DFT results

Q: What does a mean-field microkinetic model on optB88-vdW//rev-vdW-DF2 (worse than guessing on published processes) give for thermal ALD of NiSi2 on Si-terminated NiSi2(111) from Ni(tmeda)Cl2, then Si2H6 (doses: 10 Pa for 2 s then 100 Pa for 10 s, with 5 s purges, tmeda: tetramethylethylenediamine) (remark: this model missed its lab check; growth from the precursor alone may be false; the model has no sink for the precursor's carbon, so any that stays limits growth; some by-products' volatility is assumed; saturation is unsure, as dense layers rebuild the surface; no growth of NiSi2; that may be false, as this functional puts deposition too far uphill)?
A: The net Ni gain per ALD cycle at a substrate temperature of 100 °C is 0.00 atoms/nm² and the net Si gain per ALD cycle at a substrate temperature of 100 °C is 0.00 atoms/nm².

Q: What does ωB97M-V//r2SCAN+rVV10 give for octafluorocyclobutane adsorbed on bare rutile TiO2(110) (adsorbed without dissociation, 0.87/nm²) (remark: not checked against measurements; depends on the slab's thickness)?
A: The E_ads (negative for stable adsorption) is -0.65 eV.

Task: estimate the r2SCAN with half a core hole result for an O atom (neighbours Ga at 1.86 Å (which has 4 O), Zn at 1.94 Å (4 O), In at 2.21 Å (5 O); 2.61 Å from the defect) at an O vacancy (charge +2; the missing O was bonded to 2 In and 2 Zn; nearest metals Zn at 2.4 Å, In at 2.4 Å, In at 2.4 Å, Zn at 2.9 Å and Zn at 3.4 Å) in a-InGaZnO (In:Ga:Zn = 1:1:4) (broadened by 1 eV, energy scale aligned to the experimental peak of ZnO) (remark: not checked against measurements; a learned potential made the glass).
Answer: peak absorption cross section at the oxygen K edge (1st peak out of 2) 1.18 Mb and cross section at the 2nd of 2 maxima in the O K-edge NEXAFS 0.45 Mb

Task: estimate the r2SCAN result for wurtzite AlN co-doped with Ca (4.17% of cation sites) and Ti (4.17% of cation sites) (no applied stress, one SQS realization with cell contents Al44Ca2Ti2N48) (remark: not checked against measurements).
Answer: lattice parameter a 3.145 Å and lattice constant c 5.005 Å

Q: What does harmonic transition-state theory on r2SCAN+rVV10//rev-vdW-DF2 give for *SiCl2F → *SiClF + *Cl on CoSi2(111) (Si-terminated) (remark: the same calculation in rev-vdW-DF2 missed its lab check on barriers)?
A: The log10 of the rate constant of the forward reaction in s⁻¹ at 200 °C is 9.6, the log10 of the rate constant of the forward reaction in s⁻¹ at 300 °C is 10.1, the log10 of the rate constant of the forward reaction in s⁻¹ at 400 °C is 10.5 and the log10 of the reverse rate constant in s⁻¹ at 300 °C, per site at unit coverages is 10.2.

Q: What does harmonic transition-state theory on RPBE//rev-vdW-DF2 give for the dissociation step *Al(CH3)3Cl → *Al(CH3)2Cl + *CH3 on the (0001) facet of Ru (remark: the path may not begin at the reactant's pose; only an estimate, as no saddle converged; further bonds break past the saddle)?
A: The log10 of the reverse rate constant in s⁻¹ at 300 °C, per site at unit coverages is 4.4.

Q: What does r2SCAN+rVV10 give for the reaction Si-Si + NH3 → Si-NH2 + H-Si of one molecule with one Si-Si bond in hydrogenated amorphous silicon carbide (SiC:H) with 42% H (modelled as Si40C44H60) (at one 2.21 Å bond picked as typical, with the attacked Si bonded to 1 H, 2 C and 1 Si, and the leaving Si to 3 C and 1 Si at angles of 88°, 100° and 115° to the bond, in the product) (remark: the glass is a bond-switching model; other bonds change too; the attacked bond doesn't fully break)?
A: The interatomic distance between the attacked and leaving silicon atoms is 2.71 Å, the Si–N_mol distance at the attacked Si is 1.72 Å, the distance between the N of the molecule and the transferred H is 5.33 Å and the distance d(Si–H) between the leaving and transferred atoms is 1.47 Å.

Q: What does PBE0-D3(BJ)//ωB97X-D3(BJ) give for the gas-phase electron–CoCl3 collision process yielding the CoCl2⁺ fragment ion, a neutral Cl atom and 2 free electrons (remark: not checked against measurements)?
A: The thermochemical threshold E_th(0 K) is 12.33 eV.

Q: What does r2SCAN+rVV10 give for SiH4 adsorbed on GaN(0001), with H on three in four of the top Ga atoms (adsorbed without dissociation, 0.95/nm²) (remark: the slab has an unscreened polarization field)?
A: The slab deformation energy is 0.07 eV, the adsorbate distortion energy is 0.06 eV, the adsorbate-slab interaction energy, excluding deformation energies is -0.75 eV, the nonlocal dispersion component of E_ads is -0.19 eV, the adsorption-induced change in zero-point energy is 0.03 eV and the highest normal-mode wavenumber of the adsorbate in the harmonic approximation is 2294 cm⁻¹.

Task: estimate the PBE0-D3(BJ)//ωB97X-D3(BJ) result for the gas-phase dissociation AsH2(OiPr) → AsH2 + OiPr (remark: not checked against measurements).
Answer: BDE at 0 K 2.71 eV

Task: estimate the optB88-vdW//rev-vdW-DF2 result for SiH2Cl* → SiH2* + Cl* on Ru/Si-terminated RuSi(110) with the CsCl structure (remark: not checked against measurements).
Answer: Δ_rE for separately adsorbed species 0.64 eV

Task: estimate the CCSD(T)//ωB97X-D3(BJ) result for the gas-phase dissociative ionization e⁻ + YH3 → YH2 + H⁺ + 2 e⁻ (remark: not checked against measurements).
Answer: thermochemical threshold E_th(0 K) 16.69 eV

Task: estimate the r2SCAN+rVV10 result for Ta on Sn's site in alpha-SnO (P4/nmm) (remark: the spin is unsure).
Answer: unpaired-spin count for q = +2 1, unpaired-spin count for q = +1 0.0 and μ_Ta in the PAW sphere at defect charge state q = +2 0.46 μ_B

Task: estimate the RPBE//rev-vdW-DF2 result for the reaction 6 TiAl(s) + Ti(CH3)Cl3(g) → 3 TiAl2(s) + 3/2 TiCl2(s) + 3/2 TiH2(s) + TiC(s) (remark: this method missed its lab check, putting depositions too far uphill).
Answer: reaction energy (electronic) -1.84 eV, ΔG_rxn (200 °C, each gas at 1 bar) -0.49 eV, ΔG_rxn (300 °C, each gas at 1 bar) -0.18 eV and ΔG_rxn (400 °C, each gas at 1 bar) 0.12 eV

Task: estimate the ωB97M-V/SMD//B3LYP-D4 result for the first transition state in the aqueous cleavage of the Ge-Cl bond of Ge(OH)3-Cl by H2O2 (keeping its O-O bond) (3 further explicit waters, etchant at 1 mol/L, associative path; at this point: Ge-O forms and H transfer).
Answer: WBI of the Ge–Cl bond to the leaving group 0.69, q_IAO(central Ge) 1.59 e, IAO partial charge of the leaving chlorine atom -0.46 e and Ge-O Wiberg bond order (forming bond) 0.40

Q: What does r2SCAN give for an O atom (bonded to 2 Ga and 1 Zn; 2.94 Å from the defect) at an O vacancy (charge +2; the missing O was bonded to 2 In and 2 Ga; nearest metals Ga at 2.2 Å, In at 2.3 Å, In at 2.5 Å, Ga at 2.8 Å and Zn at 3.3 Å) in amorphous In-Ga-Zn oxide (In:Ga:Zn = 4:1:1) (remark: such values missed their lab check; a learned potential made the glass; includes a lasting rearrangement of the glass)?
A: The NQCC C_Q for ¹⁷O is 3.63 MHz and the EFG asymmetry parameter η is 0.70.